{"compound": "butane adsorbed on hydroxylated α-Al2O3(0001), with 15.3 bridging OH per nm²", "system": "coverage 0.73 per nm², intact", "method": "r2SCAN+rVV10", "nearest nonbonded approach of adsorbate H to surface H [angstrom]": 2.03}
{"compound": "alpha-quartz SiO2", "space_group": "P3221", "system": "interstitial Si, in its lowest form at each charge", "method": "HSE", "remark": "a doubtful state; depends on the cell's size; not checked against measurements", "change in defect formation energy at -1.5% volumetric strain under hydrostatic deformation, charge state +4, Fermi level at the VBM [meV]": 20, "change in defect formation energy at +1.5% volumetric strain under hydrostatic deformation, charge state +4, Fermi level at the VBM [meV]": -3, "formation energy at -2% (001) biaxial strain relative to the unstrained crystal, charge state +4, Fermi level at the valence band maximum [meV]": 49, "formation energy at +2% (001) biaxial strain relative to the unstrained crystal, charge state +4, Fermi level at the valence band maximum [meV]": 17, "formation energy at -1% strain under [100] uniaxial stress relative to the unstrained crystal, charge state +4, energetically most favourable orientation, Fermi level at the valence band maximum [meV]": -12, "formation energy at +1% strain under [100] uniaxial stress relative to the unstrained crystal, charge state +4, energetically most favourable orientation, Fermi level at the valence band maximum [meV]": 28}
{"compound": "oxygen interstitial (O_i) in a-In-Ga-Zn-O with In:Ga:Zn = 1:1:4", "system": "mean over sites", "method": "DD-PBE0", "remark": "a learned potential made the glass; not checked against measurements, and a related check on crystals missed", "(−2/0) transition level below the conduction band [eV]": 1.42, "(−2/0) transition level above the valence band [eV]": 1.86}
{"compound": "Ti segregant at the N-terminated Cu(111)/TiN(111) coincidence interface", "system": "one solute atom per 0.66 nm², matched at 4:3 surface cells, rotated by 30°, TiN strained by -2.4% and -2.4%", "method": "GGA-PBEsol", "remark": "the same calculation in r2SCAN missed its lab check; an idealized interface, with no sites tried inside the TiN; the two sides sheared, so it depends on the coverage", "Rice-Wang change in work of separation per solute atom, solute on the Cu fracture surface (negative if embrittling) [eV]": 2.73}
{"compound": "β-Si3N4(0001) with 6.0 F and 6.0 NH per nm²", "system": "etch step (*N)2SiF2 + HF(g) → (*N)SiF3 + *NH (HF breaking the Si-N back bond; once the site has reacted with 1 HF; the site also has a dative bond to *NH2), 1.50 nm² cell", "method": "rev-vdW-DF2//r2SCAN+rVV10", "remark": "r2SCAN+rVV10 missed its lab check on barriers", "ΔE‡ measured from the separated reactants [eV]": 0.59}
{"compound": "the gas-phase ion-pair formation e⁻ + ZrCl3(OEt) → ZrCl3⁻ + OEt⁺ (rearranged) + e⁻", "method": "r2SCAN-D4//ωB97X-D3(BJ)", "remark": "not checked against measurements; a ground state's spin is unsure", "0 K thermochemical threshold energy [eV]": 9.98}
{"compound": "a single Rh adatom at a B step (with a triangular microfacet), with Ti in every second site of its edge, of Rh(111)", "method": "transition-state theory on r2SCAN+rVV10 with PBEsol's prefactor", "remark": "this method missed its lab check on barriers; the adatom is metastable, as it's lower once it enters or rearranges the surface; the slab's magnetism may be an artefact; the added element's arrangement is assumed; the prefactor is assumed, and may be tenfold off; only a scale, as the barrier is under 3 kT", "single-path rate of adatom descent at the step via atomic exchange at 25 °C [s⁻¹]": 1.1e+12, "single-path rate of adatom descent at the step via atomic exchange at 100 °C [s⁻¹]": 1.2e+12, "single-path rate of adatom descent at the step via atomic exchange at 250 °C [s⁻¹]": 1.5e+12, "single-path rate of adatom descent at the step via atomic exchange at 400 °C [s⁻¹]": 1.6e+12}
{"compound": "gaseous NiCl2(OMe2)⁻", "system": "doublet, in loosely held pieces, anion of: dichloro(dimethyl ether)nickel", "method": "ωB97X-D3(BJ)", "shortest nickel–chlorine distance [angstrom]": 2.158, "Ni–O separation [angstrom]": 4.191}